In4Ga4N7As (Pm, monoclinic) / SCAN / near-Fermi-level density of states (DOS, window half-width ≈ 0.4 eV) 0.056 states/eV per atom
γ-MoC (P-6m2) / rVV10 / near-Fermi-level density of states (DOS, window half-width ≈ 0.4 eV) 0.232 states/eV per atom
scheelite-type ScVO4 (I41/a), Li substituting for V, 1 in 10 / WC / calculated HOMO-LUMO gap 0.720 eV
In6AlP7 (R3m, rhombohedral), In-site Ga (site 2 of 6), 1 out of 18 / DFT (r2SCAN) / lattice parameter a 4.116 Å / length of lattice vector c 70.66 Å / mean dopant–neighbour distance over the 4 closest atoms 2.391 Å / per-atom volume change ΔV/V_0 -1.132 %
(100)-oriented MoCo3Ni4 surface (I4/mmm, tetragonal), 6.9-Å-thick slab / hybrid DFT (HSE06) / near-Fermi-level density of states (DOS, window half-width ≈ 0.2 eV) 0.248 states/eV per atom / spin polarisation in the vicinity of the Fermi level -14.47 % / max. atomic spin moment m_s 2.240 μB
nickel diselenide (I41/amd, tetragonal), Ni-site Fe, 1 out of 8 / hybrid DFT (HSE06) / near-Fermi-level density of states (DOS, window half-width ≈ 0.4 eV) 0.220 states/eV per atom / spin polarisation in the vicinity of the Fermi level -29.86 % / total magnetization of the cell 1.182 μB / max. atomic spin moment m_s 1.489 μB
ordered Ga0.6Al0.4As0.5P0.3Sb0.2 (C2, monoclinic) / DFT-PBEsol / CBM effective mass 0.09 m₀
LuSi2NbO8 (I-4, tetragonal), neutral vacancy on the Nb sublattice, 48-atom host supercell / DFT (LDA) / calculated largest E_g near the Fermi energy 1.843 eV / calculated HOMO-LUMO gap 0.000 eV
Fe3Pt2Ni3 (P4mm, tetragonal), neutral H at an interstitial site, 32-atom supercell, referenced to the pure elements / DFT (r2SCAN) / energy of formation 0.2 eV
Co6Ga5Ge (Cmmm, orthorhombic), neutral vacancy on the Ga sublattice (site 1 of 3), 36-atom host supercell / DFT (r2SCAN) (remark: doubtful) / avg. 1NN radial relaxation around the defect (+ outward, − inward) 0.017 Å / displacement d_max of the most displaced host atom 0.113 Å
L12 MnPd3 (Pm-3m), (111) surface, 6.7 Å film / HISS / work function φ 4.8 eV
Sc2AgAl2 (P4/mbm, tetragonal), neutral vacancy on the Ag sublattice, 30-atom host supercell / DFT-PBEsol / near-Fermi-level density of states (DOS, window half-width ≈ 0.4 eV) 0.736 states/eV per atom
TiCo2Al2 (R3m, rhombohedral) / PET-OMat-S (machine-learned potential) (remark: without LO-TO splitting) / top zone-centre optical mode 334 1/cm
La2Ni9Si (Cmmm, orthorhombic), neutral vacancy on the Ni sublattice (site 2 of 4), 36-atom supercell, referenced to the pure elements / hybrid DFT (HSE06) (remark: doubtful: it includes the strain energy of another functional's geometry) / energy of formation 1.5 eV
Ga7PSb6 (P1, triclinic), neutral vacancy on the Sb sublattice (site 1 of 6), 28-atom supercell, referenced to the pure elements / mBEEF (remark: doubtful: it includes the strain energy of another functional's geometry) / energy of formation 3.2 eV
RhPd4Ni4, (100) film, about 8 Å thick (on the ordered crystal's own axes), with Co for the outermost Ni / DFT-PBEsol / calculated energy band gap 0.0 eV